[AsCl(OH)<sub>2</sub>](aq) (trigonal pyramidal, singlet) was studied in B3LYP-D4/C-PCM with no outer waters, where its highest vibrational wavenumber in the harmonic approximation equals 3723 cm^-1.
Within LAK on r²SCAN geometries, a Zn atom (bonded to 4 O; 3.84 Å from the defect) at interstitial H (charge -1; as H on metal; nearest metals In at 2.0 Å, In at 2.0 Å, Zn at 2.8 Å, In at 2.9 Å and In at 3.8 Å) in amorphous indium zinc oxide with an atomic In:Zn ratio of 1:1 (remark: such values missed their lab check; a learned potential made the glass; usually not the lowest form at this charge) is found to have a ⁶⁷Zn quadrupole coupling C_Q (eQV_zz/h) of -23.3 MHz.
ZnEt2 adsorbed on bare Ge(100), with buckled dimers (p(2×2)) (coverage 0.78 per nm², intact) was studied in r²SCAN+rVV10 (remark: at best metastable, as a reacted form is lower in r2SCAN+rVV10), where its E<sub>def</sub>(surface) equals 0.04 eV, its E<sub>def</sub>(adsorbate) equals 0.08 eV, its interaction energy between the deformed adsorbate and the deformed surface equals -1.06 eV and its nonlocal dispersion contribution to the adsorption energy equals -0.42 eV.
a free-standing (-101) film of 8 cation layers cut from monoclinic (P21/c) HfO2 (at +3% biaxial strain, bare) was studied in r²SCAN+rVV10 (remark: this method missed its lab check), where its surface relaxation of the metal-layer spacing d_1,2 compared with the bulk crystal (first layer outermost, mean of both surfaces) equals -13.3 %, its surface relaxation of the metal-layer spacing d_2,3 compared with the bulk crystal (first layer outermost, mean of both surfaces) equals -5.5 %, its surface relaxation of the metal-layer spacing d_3,4 compared with the bulk crystal (first layer outermost, mean of both surfaces) equals 1.5 % and its surface relaxation of the metal-layer spacing d_4,5 compared with the bulk crystal (first layer outermost, mean of both surfaces) equals -4.7 %.
Y/Ta co-substituted Hf<sub>0.5</sub>Zr<sub>0.5</sub>O<sub>2</sub> (monoclinic, P21/c) with cation fractions of 6.25% and 6.25%, respectively (stress-free, one quasi-random Hf14Zr14Y2Ta2O64 cell) was studied in r²SCAN+rVV10 (remark: not checked against measurements), where its isotropic aggregate bulk modulus, (K<sub>V</sub> + K<sub>R</sub>)/2 equals 173 GPa and its shear modulus (Voigt–Reuss–Hill average) equals 95 GPa.
The reaction HfCl* + F* + SiCl4(g) → HfCl2* + SiFCl3(g) at a top Hf atom (originally bonded to 6 F) on amorphous HfF<sub>4</sub> (1.39 nm² cell) was studied in ωB97M-V//r²SCAN+rVV10 (remark: not checked against measurements; one site of one small amorphous model), where its reaction energy of the ligand's uptake equals -0.30 eV.
the gas-phase dissociation HfCl3(SMe)⁺ → HfCl3⁺ + SMe was studied in ωB97M-V//ωB97X-D3(BJ) (remark: not checked against measurements), where its fragmentation energy at 0 K equals 2.40 eV.
Within DFT (r2SCAN), an O atom (neighbours Zn at 2.05 Å (which has 4 O), In at 2.08 Å (5 O), In at 2.20 Å (5 O), In at 2.36 Å (6 O); 2.45 Å from the defect) at interstitial H (charge 0; as H on metal; nearest metals Zn at 1.7 Å, In at 2.1 Å, Zn at 2.6 Å, In at 2.8 Å and In at 3.0 Å) in amorphous In-Ga-Zn oxide (In:Ga:Zn = 2:1:1) (remark: a learned potential made the glass; the structure isn't a minimum in HSE06; this form is never the stable one in HSE06) is found to have a contact hyperfine parameter for O-17 of -34.2 MHz, a principal ¹⁷O hyperfine coupling constant of smallest magnitude of -8.4 MHz, a principal ¹⁷O hyperfine coupling constant of intermediate magnitude of -8.7 MHz and a largest-magnitude principal value of the ¹⁷O hyperfine tensor of -85.6 MHz.
An O atom (bonded to 1 In, 1 Ga and 1 Zn; 3.92 Å from the defect) (the higher in coupling of 2 such) at interstitial H (charge +1; as a hydroxyl; nearest metals Zn at 2.5 Å, Ga at 2.6 Å, Zn at 2.6 Å, In at 2.6 Å and In at 2.8 Å) in InGaZnO<sub>4</sub> in a low-density amorphous state at 4.75 g/cm³ was studied in LAK on r²SCAN geometries (remark: such values missed their lab check; a learned potential made the glass), where its ¹⁷O C_Q equals 3.81 MHz.
Within PBE0-D3(BJ)//ωB97X-D3(BJ), the gas-phase dissociative ionization e⁻ + CF3COMe → CF3CO⁺ + CH3 + 2 e⁻ (parent molecule: 1,1,1-trifluoroacetone) is found to have a 0 K thermochemical threshold energy of 12.47 eV.
Within r²SCAN-D4//ωB97X-D3(BJ), gaseous HfI (name: hafnium monoiodide) (remark: not checked against measurements; includes a large, rough spin-orbit shift) is found to have a vertical ionization energy of 6.68 eV and an adiabatic ionization energy (AIE) of 6.64 eV.
the reaction of [Sn(HO<sub>2</sub>)(OH)<sub>5</sub>]²⁻ with H<sub>2</sub>O<sub>2</sub> in water to give [Sn(HO<sub>2</sub>)<sub>2</sub>(OH)<sub>4</sub>]²⁻ and H<sub>2</sub>O (ligand, in any protonation state: peroxide) was studied in ωB97M-V/SMD//B3LYP-D4 with 12 explicit outer waters plus a DLPNO-CCSD(T) correction found without them (remark: not checked against measurements, and ωB97M-V/SMD's mean absolute error on binding constants is 1.8 log units), where its decimal logarithm of the equilibrium constant K at 25 °C equals 0.4.